DFT results

| Crystal | Symmetry | System | Theory | Remark | Result |
|---|---|---|---|---|---|
| Ir(111) surface with a 1/4 ML (2×2) oxygen overlayer in fcc hollow sites | - | C atom (bonded to H, 2 C and Ru, and to Ir of the surface) of intact adsorbed Ru(EtCp)2, coverage 0.98 per nm² | r2SCAN ΔSCF on r2SCAN+rVV10 geometries | not checked against measurements; partly dissociated, with a bond stretched by over 18% | shift in carbon 1s binding energy from that of carbon bonded to H, 2 C and Ru in gaseous bis(ethylcyclopentadienyl)ruthenium, 1.43, 1.43 and 2.18 Å from its non-hydrogen neighbors, once the adsorbate-free surface's work function is added 0.73 eV; initial-state part of the C 1s shift (relative to C bonded to H, 2 C and Ru in gaseous Ru(EtCp)2, 1.43, 1.43 and 2.18 Å from its heavy neighbours, after adding the adsorbate-free surface's work function) 2.78 eV; final-state (screening) part of the C 1s shift (relative to C bonded to H, 2 C and Ru in gaseous Ru(EtCp)2, 1.43, 1.43 and 2.18 Å from its heavy neighbours, after adding the adsorbate-free surface's work function) -2.05 eV |
| isolated neutral Ba–Hg atom pair | - | lowest electronic state found, relative to the separate atoms | scalar-relativistic ωB97M-V | not checked against measurements | interatomic potential at 2.6 Å 1.694 eV; interatomic potential at 2.8 Å 1.051 eV; interatomic potential at 3 Å 0.543 eV; interatomic potential at 3.25 Å 0.198 eV; interatomic potential at 3.5 Å 0.032 eV |
| c-Si | - | substitutional magnesium (Mg_{Si}), charge 0, spin 1, about C3v symmetry, nucleus: Si with 4 Si at 2.34 to 2.36 Å, 3.69 Å from the atom with the most spin, mean of 3 alike | DD-PBE0 on HSE06 geometries | the isotropic part lacks core polarization | Si-29 contact hyperfine constant -5.48 MHz; b(²⁹Si) (A∥ = a + 2b) -1.88 MHz |
| amorphous In-Ga mixed oxide with a molar In-to-Ga ratio of 1:1 | - | In atom (bonded to 5 O at 2.06 to 2.29 Å), defect-free, quenched sample 4 | LAK on r2SCAN geometries | such values missed their lab check, which had only other elements; a learned potential made the glass | C_Q (e²qQ/h) of ¹¹⁵In -242 MHz |
| gas-phase dissociative ionization e⁻ + ScCp2 → ScCp⁺ + Cp + 2 e⁻ | - | - | PBE0-D3(BJ)//ωB97X-D3(BJ) | not checked against measurements | reaction threshold energy from thermochemistry at 0 K 9.86 eV |
| α-AlF3(01-12), five-coordinated site | - | reaction Al(NMe2)3* → Al vacancy + Al(NMe2)3(g) at a top Al atom (originally bonded to 5 F), 1.92 nm² cell | RPBE//r2SCAN+rVV10 | not checked against measurements; a state may be metastable | ΔE_des of the etch product 1.22 eV |
| C2H5F⁺ → H⁺ + CH2FCH2 in the gas phase | - | parent molecule: fluoroethane | ωB97M-V//ωB97X-D3(BJ) | not checked against measurements | dissociation energy at 0 K 6.47 eV |
| amorphous SiO2 with 4.1 OH per nm² | - | reaction O-H* + Ru(EtCp)(dmpd) → O-Ru(EtCp)* + Hdmpd (Ru(EtCp)(dmpd) = (2,4-dimethylpentadienyl)(ethylcyclopentadienyl)ruthenium) at a full inhibitor layer of (dimethylamino)trimethylsilane (bound by SiMe3(NMe2) + H* → SiC3H9* + C2H7N; 2.8 per nm²), less one molecule per cell,, 1.45 nm² cell, gas at 10 Pa | transition-state theory on ωB97M-V//r2SCAN+rVV10 | not checked against measurements; one patch of a glass that a learned potential made; the slab has a lower form; with estimated vibrations | Arrhenius activation energy for product desorption into the gas phase at 250 °C 1.15 eV; log10 k_des (k_des in s⁻¹) for the gaseous product at 250 °C 8.6 |
| the aqueous cleavage of the Si-N bond of SiH(NH2)2-NHSiH3 (a cluster model of hydrogen-rich nitride or polysilazane) by HF2⁻ | - | 3 further explicit waters, etchant at 1 mol/L, associative path | r2SCAN-D4/SMD//B3LYP-D4 | this method missed its lab check; probably overstates the barrier, as another protonated group would leave first; ωB97M-V's Si-N barriers are far below those from measured etch rates | activation free energy at 25 °C (largest rise from the reactants or any earlier minimum) 66.4 kJ/mol; log10(k_Eyring/s⁻¹) per bond at 25 °C with 1 mol/L etchant 1.2 |
| gas-phase dissociative ionization e⁻ + SiMe3(OtBu) → SiMe3 + OtBu⁺ (rearranged) + 2 e⁻ | - | - | PBE0-D3(BJ)//ωB97X-D3(BJ) | not checked against measurements | reaction threshold energy from thermochemistry at 0 K 10.68 eV |
| gaseous RhI(CO)3⁺ | - | doublet, cation of: tricarbonyliodorhodium | ωB97X-D3(BJ) | - | Rh partial atomic charge (Hirshfeld) 0.34 e; I partial atomic charge (Hirshfeld) 0.17 e; least positive Hirshfeld partial charge among the CO ligands 0.16 e; highest Hirshfeld charge on any carbonyl ligand 0.17 e; Hirshfeld ρ_s(Rh) 0.49; Hirshfeld ρ_s(I) 0.49 |
| (113)-oriented CoSi2 surface | - | fluorite structure, unreconstructed, terrace ending in a whole Si-Co-Si layer, vicinal to (111), second lowest-energy edge termination in PBEsol at midway chemical potentials, whose least coordinated atom is Si with 5 neighbours, stoichiometric | r2SCAN+rVV10 on rescaled PBEsol geometries | not checked against measurements | E_surf 2.5 J/m² |
| cubic InAs | F-43m, No. 216 | substitutional zinc on the indium site (Zn_{In}), charge -1, no free-carrier scattering, 1e20 defects/cm³ | r2SCAN + T-matrix and Boltzmann transport | this method missed its lab check on dopants that give free carriers; the change in the bonds probably reaches beyond the atoms calculated; the host's gap nearly or wholly closes in this functional | mean phonon-defect scattering rate at 0.5 THz (mass perturbation only) 0.012 ns⁻¹; mean phonon-defect scattering rate at 1 THz (mass perturbation only) 0.28 ns⁻¹; mean phonon-defect scattering rate at 1.5 THz (mass perturbation only) 4.2 ns⁻¹; mean phonon-defect scattering rate at 2 THz (mass perturbation only) 14 ns⁻¹ |
| clean Cu(111) | - | bis(ethylcyclopentadienyl)ruthenium adsorbed on a full inhibitor layer of diethyl sulfide (bound by Et2S → C4H9S* + ½ H2; 2.7 per nm²), less one molecule per cell,, 1.48 nm² cell | transition-state theory on r2SCAN+rVV10 | not checked against measurements; with estimated vibrations | Arrhenius activation energy for molecular desorption (250 °C) 0.95 eV; base-10 logarithm of the Arrhenius A factor for non-dissociative desorption in s⁻¹ at 250 °C 18.2; log10(k_des/s⁻¹) for molecular desorption at 150 °C 6.9; log10(k_des/s⁻¹) for molecular desorption at 250 °C 9.1; log10(k_des/s⁻¹) for molecular desorption at 350 °C 10.6 |
| amorphous In-Ga oxide (In:Ga = 1:5) | - | Ga atom (bonded to 5 O at 1.87 to 2.07 Å), defect-free, quenched sample 1 | HSE06 on r2SCAN geometries | such values missed their lab check; a learned potential made the glass | gallium-71 quadrupolar coupling C_Q 12.5 MHz |
| amorphous In-Zn mixed oxide with a molar In-to-Zn ratio of 2:1 | - | O atom (neighbours Zn at 1.94 Å (which has 4 O), In at 2.14 Å (6 O), In at 2.23 Å (6 O), In at 2.38 Å (4 O); 2.79 Å from the defect) at an O vacancy (charge +1; the missing O was bonded to 3 In; nearest metals In at 1.8 Å, In at 2.3 Å, In at 3.4 Å, In at 3.6 Å and In at 3.7 Å) | r²SCAN | a learned potential made the glass; it may ionize in a larger cell; this form is never the stable one in HSE06 | s-orbital spin population in the atom's PAW sphere 0.007 electrons; p spin population ρ_p inside the atom's PAW sphere 0.045 electrons |